In2AlGaSn8P4 [P-6m2] by PET-MAD-S 1.6 (machine-learned potential) (remark: doubtful: the cell and its end members may not have kept one structure) => InAlSn4P2–InGaSn4P2 mixing energy (P-6m2 endmembers as reference) 0.138 meV/atom